First-principles data

Compound	System	Functional	Remark	Result
Cl-terminated Si(100)-(2×1), one Cl per dimer atom	etch step (*Si)2(*SiCl)GeCl + Cl2(g) → (*Si)(*SiCl)GeCl2 + *SiCl (Cl2 breaking the Ge-Si back bond; Ge in place of the reacting Si atom), 1.18 nm² cell	HSE06-D3(BJ)//r²SCAN+rVV10	not checked against measurements	adsorption energy before reaction (negative if bound) -0.19 eV; reaction energy (from the separated reactants to the product) -1.21 eV
hydroxylated α-cristobalite SiO₂(101) with 4.9 single silanols per nm²	reaction O-H* + Ni(acac)2 → O-Ni(acac)* + Hacac (first ligand exchange), 1.63 nm² cell	r²SCAN+rVV10	not checked against measurements	adsorption energy before reaction (negative if bound) -1.39 eV; reaction energy (from the separated reactants to the separated products) 0.13 eV; reaction energy (from the separated reactants to the adsorbed products, before desorption) -0.67 eV; desorption energy of the gaseous product 0.80 eV